r2SCAN predicts that a chalcopyrite BeSnAs2(110) slab has an adsorption energy of undissociated H2S with the run's XC functional of -0.82 eV.